First-principles data

LDA predicts that the (10-11) surface plane of La<sub>4</sub>InGa<sub>2</sub> intermetallic in R-3m (slab thickness = 4.5 Å) (remark: doubtful: it includes the strain energy of another functional's geometry) has a surface energy per unit area of 0.97 J m⁻².
EAM (force field) gives the (10-11) surface plane of Mo<sub>6</sub>Ni<sub>7</sub> intermetallic in R-3m (slab thickness = 12.1 Å) a surface energy per unit area of 2.25 J m⁻².
GAM predicts that the (010) surface of RhCu5Al6 in Cmmm (6.3 Å film) (remark: doubtful: it includes the strain energy of another functional's geometry) has a surface energy per unit area of 1.57 J m⁻².
r2SCAN predicts that the (010) surface plane of TiV<sub>2</sub>WN<sub>2</sub> (titanium vanadium tungsten nitride) in Imm2 (slab thickness = 8.4 Å) has a surface energy per unit area of 2.13 J m⁻².
SevenNet-l3i5 (machine-learned potential) gives the (11-20) surface plane of BaSrPtGe (barium strontium platinum germanide) in R3m (slab thickness = 8.8 Å) a surface energy per unit area of 0.45 J m⁻².
HSE06 gives the (110) surface plane of Mo<sub>3</sub>Cr intermetallic in P4/mmm (slab thickness = 6.5 Å) (remark: doubtful: it includes the strain energy of another functional's geometry) a surface energy per unit area of 3.37 J m⁻².
HISS gives the (101) surface plane of K<sub>2</sub>MnCl<sub>4</sub>Br<sub>2</sub> in I4/mmm (slab thickness = 17.0 Å) (remark: doubtful: it includes the strain energy of another functional's geometry) a surface energy per unit area of 0.06 J m⁻².
r2SCAN predicts that the (110) surface of LaBrI2 in P21/m (11.6 Å film) has a surface energy per unit area of 0.25 J m⁻².